DFT results

Ta7Mo (space group C2/m), Nb at the Ta position (next to 8 Ta), substitution level 1/28
functional: rMS-RPBEl
remark: doubtful: it includes the strain energy of another functional's geometry
substitution energy E_sub: 0.00 eV

A15 Nb3Si (space group Pm-3n), Hf substituting for Nb, 1 in 24
functional: r2SCAN+D3(BJ)
substitution energy E_sub: 0.39 eV